Calculated properties

When CsK2I3 in P-3m1 is calculated with evGW@r2SCAN, the calculated minimum direct band gap is 7.085 eV.
We ran HSEsol on monoclinic Sn2Ta2O7 (tin tantalum oxide) in C2/m, No. 12 and found that its calculated minimum direct band gap is 2.779 eV.